Simulation summary

r²SCAN predicts that tetragonal Lu$_{4}$O$_{5}$ (space group I4cm) has a ρ of 9.31 g/cm³, a decomposition energy (negative if stable) of 48 meV per atom and a crystal binding energy relative to isolated atoms of 7.03 eV per atom.
r²SCAN+rVV10 predicts that orthorhombic BaBiSnF$_{7}$ (space group P2$_{1}$2$_{1}$2$_{1}$) has a ρ of 6.19 g/cm³, a decomposition energy (negative if stable) of 10 meV per atom and a crystal binding energy relative to isolated atoms of 4.54 eV per atom.